When I trapped at a vacancy of Ir in orthorhombic IrSi in Pnma (I adjacent to 6 Si and 4 Ir) is calculated with DFT (r2SCAN), the ħω_min of the three I normal modes (frozen host) is 15 meV, the intermediate ħω of the three localized I modes in a rigid host lattice is 19 meV and the vibrational quantum hν of I in a rigid host (stiffest of three modes) is 20 meV.